[DD-r²SCAN] sinoite (Si2N2O), V_Si defect, total magnetic moment 0 μB for q = 0 and 1 μB for q = -1, metastable configuration at q = 0 (remark: a lower electronic state was found; one charge is never the lowest (negative U); such values missed their lab check): ΔE_rel at q = 0, initial geometry q = -1 = 2.03 eV, ΔE_rel at q = -1, initial geometry q = 0 = 2.79 eV
[hybrid DFT (HSE06)] zinc oxide ZnO, V_Zn–H_i complex, charge 0, spin 1/2, about C1 symmetry, nucleus: O with 3 Zn at 2.00 to 2.01 Å, with the most spin: isotropic ¹⁷O hyperfine constant A_iso = -53.1 MHz, anisotropic part b of the ¹⁷O hyperfine interaction (A∥ = a_iso + 2b) = -123 MHz, ¹⁷O quadrupolar coupling constant CQ = -13.0 MHz, EFG asymmetry parameter η = 0.01, net spin within the atom's Voronoi cell = 0.837 electrons, site-projected net spin of s character (PAW sphere) = 0.013 electrons
[ωB97M-V//PBE0-D3(BJ)] gaseous PMe: ground-state 2S+1 = 3
[transition-state theory on PBE0-D3(BJ) on r²SCAN+rVV10 geometries] Si30C10O55H30 model of organosilicate glass (SiCOH) with a methyl-to-silicon ratio of 1:3, one N2 molecule (remark: not checked against measurements; the glass is a bond-switching model; uncertain by an order of magnitude or more; a real film may be far more permeable; in some cells what the saddle joins is unconfirmed, or the top is approximate, as no saddle converged, or the barrier is only a lower bound for its path): log10 P (P in mol m⁻¹ s⁻¹ Pa⁻¹, dilute gas, 25 °C, median of 5 cells) = -23.6, log10 P (P in mol m⁻¹ s⁻¹ Pa⁻¹, dilute gas, 200 °C, median of 5 cells) = -20.3, log10 P (P in mol m⁻¹ s⁻¹ Pa⁻¹, dilute gas, 400 °C, median of 5 cells) = -18.6
[DFT (LDA)] charge-compensated Gd-doped tetragonal HfO2 (P42/nmc) with Gd on 6.25% of cation sites and vacancies on 1.56% of O sites, on a (111) polar-phase template at -2% epitaxial strain, in its own energetically favored orientation, one Hf30Gd2O63 quasirandom configuration (remark: not checked against measurements; the tetragonal cell is distorted, and is tetragonal only on average): shortest axis of the pseudocubic unit cell = 5.027 Å, intermediate pseudocubic lattice parameter = 5.043 Å, longest pseudocubic lattice parameter = 5.145 Å
[DFT (r2SCAN)] tetragonal P42/nmc HfO2, polar-phase (011) in-plane lattice, ε∥ = 0%, this phase in its lowest-energy epitaxial orientation (remark: the same calculation in r2SCAN+rVV10 missed its lab check; functionals disagree widely): mean static dielectric constant at fixed strain = 164.7, static εzz at fixed strain, z along the film normal and the fourfold axis normal to z = 308.4, smallest eigenvalue of the static εr tensor at zero strain change = 16.5, intermediate principal value of the clamped static dielectric tensor = 169.2, largest principal low-frequency dielectric constant, clamped (fixed strain) = 308.4
[DFT (r2SCAN)] low quartz (SiO2), N_O–V_O complex, in the q = -1 charge state (remark: such values missed their lab check): initial-state O 1s BE shift vs. pristine bulk (one atom, 2.2 Å from defect center) = -1.31 eV, initial-state O 1s BE shift vs. pristine bulk (one atom, 2.3 Å from defect center) = -1.37 eV, initial-state O 1s BE shift vs. pristine bulk (one atom, 3.1 Å from defect center) = -0.98 eV, initial-state ΔBE(O 1s) w.r.t. perfect crystal (one atom at r = 3.3 Å from defect center, 3rd highest value of 3 site types at this r) = -1.35 eV, O 1s BE shift vs. defect-free bulk in the initial-state approximation (single atom 3.3 Å from the defect centre, 2nd highest in value of 3 environments at this distance) = -0.86 eV, O 1s binding energy shift from the defect-free crystal in the initial-state approximation, for one atom 3.3 Å from the defect centre (highest value of 3 site types at this distance) = -0.72 eV
[PBE0-D3(BJ)//ωB97X-D3(BJ)] gas-phase dissociative electron attachment e⁻ + ZnH(OEt) → ZnH + OEt⁻ (remark: not checked against measurements): thermochemical threshold at 0 K = 2.01 eV
[ωB97X-D3(BJ)] gas-phase reaction HfCp2Cl2 + cyclo[NHSiH2NHSiH2] → Hf(cyclo[NSiH2NHSiH2])Cp2Cl + HCl, second reactant: a molecular model of a silazane ring of two Si; surface modeled: silicon nitride: internuclear separation of the reacting Hf–Cl bond in the first reactant = 2.41 Å, Mayer bond index for the Hf-Cl bond that reacts in the first reactant = 1.03, q_Hirshfeld(Hf) in the first reactant = 0.51 e
[ωB97M-V//ωB97X-D3(BJ)] fragmentation pathway [BCl2Br]⁺ → BCl2 + [Br]⁺ (gas phase) (remark: not checked against measurements): dissociation energy D_0 = 5.21 eV
[B3LYP-D4/C-PCM] the first intermediate in the aqueous oxidation of the Ge-Si bond of Ge(SiH3)(OH)2-SiH3 (a cluster model of SiGe) by H2O2, 2 further explicit waters, etchant at 1 mol/L, multistep oxidation; at this point: with the bond whole: length of the Ge–Si bond to the leaving group = 2.424 Å
[DFT-PBEsol] a (110) superlattice of rock-salt SrO and BaO, 2 and 2 cation planes in turn, stress-free, space group Pmmn, pseudocubic axes a ≤ b (remark: not checked against measurements): a-axis lattice constant = 5.311 Å, b = 5.311 Å, lattice constant c = 5.316 Å, V_cell/Z = 37.48 Å^3, maximum absolute deviation of the lattice angles α, β, γ from 90° = 0.7 degrees
[DFT-PBEsol] rutile TiO2–SiO2 with (100) superlattice ordering, 1 then 3 cation planes per repeat, cell relaxed to zero stress and then held fixed, P2/m symmetry, axes referred to ideal rutile, one domain, 0 K (remark: the same calculation in r2SCAN+rVV10 missed its lab check; undoped rutile TiO2 comes out much too soft): dielectric constant κ normal to the layers, averaged over the field range ±1 MV/cm = 16.4, change in cross-plane polarization from 0 to 1 MV/cm = 1.36 μC cm⁻², energy storage density at 1 MV/cm perpendicular to the layers = 0.68 J/cm³
[optB88-vdW//r²SCAN+rVV10] OH-covered Cu2O(100) (5.6 bridging OH per nm²), a model for native Cu oxide, reaction RuCpEt(CO)2 → C9H9O2Ru* + H* (by C-H scission; RuCpEt(CO)2 = dicarbonyl(cyclopentadienyl)(ethyl)ruthenium), 1.43 nm² periodic slab model (remark: not checked against measurements): reaction energy with the products still adsorbed and the surface annealed, referenced to the separated reactants = -0.68 eV
[ωB97M-V//r²SCAN+rVV10] amorphous Ta2O5 with 4.7 OH per 100 Å² of surface, reaction C5H13O2Si* + H* → C3H8 + C2H6O2Si* at a full inhibitor layer of trimethoxy(propyl)silane (bound by Si(nPr)(OMe)3 + H* → SiC5H13O2* + CH4O; 1.6 per nm²), 1.27 nm² periodic slab model (remark: r2SCAN+rVV10 missed its lab check on layers' densities and losses; one patch of a glass that a learned potential made; the gaseous product is hardly bound there; the slab has a lower form): heat of reaction at the DFT energy level (ΔE), to adsorbed products = 1.31 eV
[PBEsol + Boltzmann transport with a constant mean free path] parkerite (Ni3Bi2S2), r2SCAN-relaxed structure, c < b < a (remark: the same calculation in r2SCAN missed its lab check): 295 K ordinary Hall coeff. (low field, avg. over directions, − for electrons, + for holes) = 0.142 ×10⁻¹⁰ m³/C
[transition-state theory on rev-vdW-DF2//r²SCAN+rVV10] clean C54-TiSi2(001), reaction [C6H6N]* + Ru(tmm)(CO)3 → [C6H6N]Ru(tmm)(CO)2* + CO (Ru(tmm)(CO)3 = tricarbonyl(trimethylenemethane)ruthenium) at a full inhibitor layer of aniline (bound by aniline → C6H6N* + H*; 4.5 per nm²), surface cell area 1.57 nm², p = 10 Pa (remark: not checked against measurements; from a constrained structure, not a true saddle; the final products' energy is unknown; the slab has a lower form; with estimated vibrations): log10 of the net turnover frequency in s⁻¹ at 150 °C, neglecting competing reactions = -76.3, log10 of the net turnover frequency in s⁻¹ at 250 °C, neglecting competing reactions = -62.1, log10 of the net turnover frequency in s⁻¹ at 350 °C, neglecting competing reactions = -52.5
[PBE0-D3(BJ)//ωB97X-D3(BJ)] reactant complex (RC) of the oxidative addition RhCl(CO)2(g) + CH3CH2I(g) → Rh(C2H5)ClI(CO)2(g), multiplicity = 1 (remark: not checked against measurements): ΔH_298 with respect to the isolated reactants = -103.1 kJ/mol
[CCSD(T)//ωB97X-D3(BJ)] gaseous YF2, name: yttrium difluoride: adiabatic ionization energy = 6.50 eV
[HSE06 on r²SCAN geometries (VASP)] GaP (F-43m), S on P's site at the antiphase boundary on (110), after sliding sideways from the ideal structure, charge +1, relative to its site in the bulk (remark: not checked against measurements): E_site at d = 1.0 Å from the fault center (neighbors: 1 P, 3 Ga) = 0.554 eV, relative energy of the site adjacent to 4 gallium atoms at a distance of 2.9 Å from the middle of the fault = -0.059 eV
[ωB97M-V/SMD//B3LYP-D4] oxidation of the Ge-Si bond in the SiGe cluster model GeH2(OH)-SiH3 by aqueous peracetic acid, 3 more waters included explicitly, 1 mol dm⁻³ etchant, oxidation proceeds stepwise (remark: this method missed its lab check; the change with temperature is unreliable; ωB97M-V's barriers for Ge and SiGe are far above those from measured etch rates): ΔG‡ at 80 °C (maximum rise in G from the reactants or any prior minimum) = 89.7 kJ/mol, base-10 logarithm of the per-bond Eyring rate in s⁻¹ at 80 °C and an etchant concentration of 1 mol L⁻¹ = -0.4
[PBEsol ΔSCF on r²SCAN+rVV10 geometries] bare Co(0001), Cl atom (bonded to 3 Co of the surface) of reacted SiMe3Cl (split into C2H6Si (on Co), CH3 (on Co) and Cl (on Co)), coverage 1.19 per nm² (remark: its lab check passed, but had no case like this; other products may be lower): BE(Cl 2p3/2) relative to the Fermi edge with single-line experimental calibration = 198.79 eV
[RPBE ΔSCF on r²SCAN+rVV10 geometries] uncovered (111) face of rhodium, O atom (in O2; bonded to O, and to Rh of the surface) of reacted O3 (split into O (on Rh) and O2 (on Rh)), 1.01 nm⁻² coverage (remark: not checked against measurements; other products may be lower): core-level O 1s binding-energy shift (relative to O bonded to 2 O in gaseous O3, after adding the adsorbate-free surface's work function) = -11.46 eV
[ωB97X-D3(BJ)] gaseous GaCl(NEt2), name: chloro(diethylamido)gallium: Ga–Cl distance = 2.177 Å, Ga–N distance = 1.833 Å, Cl–Ga–N angle = 114 degrees